Simulation summary

## Hf₀.₈₅La₀.₁₅O₁.₉₂₅ glass
r2SCAN+rVV10 results
remark: a learned potential made the glass
material density: 8.938 g/cm3
tensile modulus: 142 GPa
mean cationic coordination number ⟨CN⟩: 6.50
avg. bond length: 2.173 Å
formation energy: -3.75 eV atom⁻¹

## Te₀.₅Ge₀.₃Sb₀.₂ glass
r2SCAN with HSE06's shift results
remark: a learned potential made the glass; this method failed a lab check: Tauc gap, between like materials
theoretical E_Tauc: 0.459 eV

## amorphous Fe70B22Hf8
r²SCAN results
remark: a learned potential made the glass
material density: 8.332 g/cm3
⟨CN⟩: 12.0
avg. bond length: 2.499 Å
formation energy: -0.0177 eV atom⁻¹

## Si₀.₆₂Al₀.₁₉B₀.₁₉O₁.₈₁ glass
r2SCAN+rVV10 results
remark: a learned potential made the glass
material density: 2.245 g/cm3
tensile modulus: 62.4 GPa
mean cationic coordination number ⟨CN⟩: 3.82
avg. bond length: 1.607 Å
formation energy: -2.90 eV atom⁻¹

## amorphous Co70Y18B12
r²SCAN results
remark: a learned potential made the glass
material density: 7.170 g/cm3
⟨CN⟩: 11.7
avg. bond length: 2.631 Å
formation energy: -0.0146 eV atom⁻¹

## Si₀.₆₅Na₀.₃₅O₁.₄₇₅ glass
r2SCAN+rVV10 results
remark: a learned potential made the glass
material density: 2.336 g/cm3
tensile modulus: 51.1 GPa
mean cationic coordination number ⟨CN⟩: 4.38
avg. bond length: 1.952 Å
formation energy: -2.80 eV atom⁻¹

## Ta₀.₅₃La₀.₃₈Ti₀.₀₉O₂.₀₇₅ glass
r2SCAN with HSE06's shift results
remark: a learned potential made the glass
theoretical E_Tauc: 4.73 eV
RI at 633 nm: 2.085

## amorphous Ge36Si29Se28S7
r2SCAN+rVV10 results
remark: a learned potential made the glass
material density: 3.959 g/cm3
tensile modulus: 51.4 GPa
⟨CN⟩: 3.29
avg. bond length: 2.389 Å
formation energy: -0.0839 eV atom⁻¹

## amorphous Ta93Zn7 oxide
r2SCAN+rVV10 results
remark: a learned potential made the glass
material density: 7.553 g/cm3
tensile modulus: 93.8 GPa
mean cationic coordination number ⟨CN⟩: 5.68
avg. bond length: 1.969 Å
formation energy: -2.96 eV atom⁻¹

## amorphous Zr47Al31Hf11Y11 oxynitride with 12% N
r2SCAN+rVV10 results
remark: a learned potential made the glass
material density: 5.421 g/cm3
tensile modulus: 135 GPa
mean cationic coordination number ⟨CN⟩: 5.78
avg. bond length: 2.082 Å
formation energy: -3.30 eV atom⁻¹

## amorphous Al69Zr17Hf14 oxide
r2SCAN with HSE06's shift results
remark: a learned potential made the glass
theoretical E_Tauc: 5.60 eV
RI at 633 nm: 1.849

## Y₀.₅₂Hf₀.₂₇La₀.₁₆Ta₀.₀₅O₁.₆₈₅ glass
r²SCAN results
remark: a learned potential made the glass
εs: 21.1

## Hf₀.₅₅Al₀.₃₁Ti₀.₁₄O₁.₈₄₅ glass
r2SCAN with HSE06's shift results
remark: a learned potential made the glass
theoretical E_Tauc: 4.22 eV
RI at 633 nm: 2.032

## In₀.₈₂Zn₀.₁₂Ga₀.₀₆O₁.₄₄ glass
r²SCAN results
remark: a learned potential made the glass
εs: 15.3

## HfYZrOxNy glass (Hf:Y:Zr = 53:38:9, O:N = 77:23)
r²SCAN results
remark: a learned potential made the glass
εs: 21.2

## MgSiOxNy glass (Mg:Si = 50:50, O:N = 72:28)
r²SCAN results
remark: a learned potential made the glass
formation energy: -2.375 eV atom⁻¹